Simulation summary

Formula  Symmetry  Case  Theory  Remark  Length of the most stretched Os–Os bond at 15% tensile strain [Å]  Length of the most stretched Os–Os bond at 17.5% tensile strain [Å]  Length of the most stretched Os–Os bond at 20% tensile strain [Å]
Os (osmium)  P63/mmc, No. 194  [10-10] tensile deformation with full transverse and shear relaxation  r²SCAN  past the first instability in r2SCAN  3.040  3.093  3.146